Compound & Case & Functional & Remark & Mean number of adsorbate–substrate bonds [per molecule] & Average distance from the adsorbate's O to the surface Al atoms it is bonded to [Å] \\
\hline
bare α-Al2O3(0001) & ordered monolayer of the phosphonic acid C6H7O3P (R-PO(OH)2 → RPO3H* + H*, R = phenyl, H* on a surface anion), 3.41 molecules per nm², 2 per cell & rev-vdW-DF2 & protons moved, so the layer isn't quite the equation's product; includes a rearrangement of the surface & 2 & 1.80 \\